Calculated properties

compound	case	theory	remark	vertical ionization energy [eV]	adiabatic ionization energy [eV]	vertical electron affinity [eV]	adiabatic electron affinity [eV]	anion vertical detachment energy [eV]
gaseous TaFCl	name: chlorofluorotantalum	PBE0-D3(BJ)//ωB97X-D3(BJ)	not checked against measurements; a ground state's spin is unsure	8.37	7.92	1.27	1.27	1.35